Calculations on the gas-phase dissociative electron attachment e⁻ + Sn(NEtMe)2 → Sn(NEtMe) + NEtMe⁻ with ωB97M-V//ωB97X-D3(BJ) (remark: not checked against measurements) yield a thermochemical threshold at 0 K of 1.97 eV. With DFT-HSE06, we obtain for Te vacancy in freestanding monolayer GaTe (remark: a charge is only barely stable) a q at E$_{F}$ = E$_{VBM}$ + E$_{g}$/2 of 0.00 e, a highest accessible stable charge state q of 2 e and a stable charge state, min. of -2 e. Calculations on P at the S site of monolayer SnS in its puckered, phosphorene-type phase (free-standing) with r2SCAN+rVV10 (remark: not checked against measurements) yield a formation energy when neutral (from black P and α-S) of 1.95 eV. With r2SCAN+rVV10, we obtain for the reaction O-H* + B2H6 → O-B2H5* + H2 on dehydrated amorphous SiO$_{2}$ with 1.4 free OH groups per nm² and strained, exposed Si atoms (1.45 nm² of surface per supercell) (remark: not checked against measurements; one patch of a glass that a learned potential made; other bonds change too; the slab has a lower form) an energy of the separated products relative to the separated reactants of -0.53 eV.